hybrid DFT (HSE06) predicts that Y2WO6 [P2/c] has a calculated Eg^dir of 4.89 eV. DFT (r2SCAN) gives Ca3Lu2Ge5 [Pbcm, #57] a magnetic moment per atom of 0.00 μB per atom.